First-principles data

Crystal & Space group & System & Method & Remark & Result & expt. \\
\hline
LaZrAs2 & R-3m & - & HSE & - & mean atomic volume 24.0 Å3/atom & - \\
Hg4 Mg2 S1 Se4 Te1 & C2/m & - & LDA & doubtful: the cell isn't fully relaxed & mean atomic volume 22.2 Å3/atom & - \\
Au5 Ta1 & C2/m & - & LDA & - & mean atomic volume 16.8 Å3/atom & - \\
Ni1 Sn1 Te2 & R-3m & - & GGA-PBEsol & without LO-TO splitting & highest-frequency Γ mode without LO–TO splitting 174 cm⁻¹ & - \\
Cd3 Mg1 Te4 & Pmm2 & +1.2% shear deformation between [001] and [010] & r²SCAN & without LO-TO splitting & highest-frequency Γ mode without LO–TO splitting 252 cm⁻¹ & - \\
Al1 C1 W2 & P6_3/mmc & -2.25% equibiaxial strain in (10-10) & HSE & - & lowest zone-centre optic mode frequency (negative when imaginary) 62.22 cm⁻¹ & - \\
Sc1 W4 Zr1 & F-43m & -1.5% equibiaxial strain in (111) & LDA & - & electronic DOS in a window of about ±0.2 eV centered on the Fermi energy 0.673 states/eV per atom & - \\
Pt1 Rh1 Ta1 & P6_3/mmc & - & PET-MAD-S 1.6 (machine-learned potential) & - & bulk modulus 244 GPa & - \\
F6 Ga1 Li1 Sn1 & P312 & - & HSE06+BSE & - & exciton binding energy (lowest direct state) 1.096 eV; EX (lowest bright state) 4.300 eV; 589 nm refractive index with excitonic contributions included 1.803 & - \\
alpha-B & R-3m & 2.5 GPa & MN15-L & - & theoretical bandgap energy 1.54 eV & B (phase not stated) at ambient pressure: band gap = 1.55 eV (298 K) \\
Rh9 Ta2 Zr1 & P-3m1 & - & r²SCAN & - & electronic DOS in a window of about ±0.4 eV centered on the Fermi energy 0.631 states/eV per atom; highest Γ-point phonon frequency of the simulation cell 252.6 cm⁻¹; ΔH_mix relative to TaRh3 (Pm-3m) and ZrRh3 (Pm-3m) -5.583 meV/atom & - \\
Mg2Zn2SnSiO8 & C2/m & - & HSE12 & - & effective mass of electrons 0.32 mₑ & - \\
Mg1 O2 S6 Zn7 & P3m1 & - & SevenNet-l3i5 (machine-learned potential) & - & θD from elastic constants 336.1 K & - \\
In3NPAs & Imm2 & - & r²SCAN & - & calculated density 5.662 g/cm3; mean nearest-neighbor separation 2.408 Å; a-axis lattice constant 4.025 Å; cell parameter along the b axis 4.029 Å; lattice parameter c 16.80 Å; d_avg (In site to first-shell neighbours) 2.413 Å & - \\
Co3 Pt1 Si8 & Pm-3m & - & SOGGA & - & electronic DOS in a window of about ±0.4 eV centered on the Fermi energy 0.308 states/eV per atom; highest Γ-point phonon frequency of the simulation cell 463.3 cm⁻¹ & - \\
2H-VS2 & P6_3/mmc & - & rVV10 & - & mean atomic volume 17.9 Å3/atom & - \\